Computed values

formula & space group & system & method & remark & substitution energy [eV] \\
\hline
cubic strontium difluoride & Fm-3m & Ag(Sr), 1 out of 8 & PET-OMat-S (machine-learned potential) & - & 8.9 \\
Y2Sc3N5 & C2/m & Ti(Sc) (site 1 of 2), 1 out of 9 & DFT-PBEsol & doubtful & 0.2 \\
galena (lead monosulfide) & - & Sn(Pb), 1 out of 16 & DFT (LDA) & doubtful: it includes the strain energy of another functional's geometry & 0.2 \\
CoTe2 (cobalt ditelluride) & Pnnm & Zn(Co), 1 out of 8 & AM05 & doubtful: it includes the strain energy of another functional's geometry & 0.8 \\